Calculated properties

## SiO<sub>2</sub>/Si(001) stack compressed biaxially by 1.5%, O atom (bonded to 2 Si at 1.61 to 1.67 Å with an angle of 135°; 3.3 Å from the defect's centre; 0.8 Å into the amorphous SiO2 from the interface) at a Si dangling bond (backed by three Si) (charge -1; 0.5 Å into the Si from the interface) in a stack
r²SCAN ΔSCF on HSE06 geometries results
remark: atoms' shifts narrowly missed their lab check; one small model of the interface
core-level O 1s binding-energy shift (relative to the same atom without the defect): -0.56 eV

## a-In-Zn-O (cation ratio In:Zn = 1:2), Zn atom (bonded to 4 O at 1.92 to 2.04 Å) (the higher in coupling of 2 such), pristine structure from quench run 7
HSE06 on r²SCAN geometries results
remark: such values missed their lab check; a learned potential made the glass
quadrupole coupling C_Q of ⁶⁷Zn: 15.6 MHz